DFT results

| Crystal | Symmetry | Case | Theory | Remark | Formation energy [eV] |
|---|---|---|---|---|---|
| monoclinic Ga2 N1 P1 | Cm, monoclinic | neutral P_Ga (site 3 of 4), 32-atom supercell, referenced to the pure elements | SCAN+rVV10 | doubtful: it includes the strain energy of another functional's geometry | 1.87 |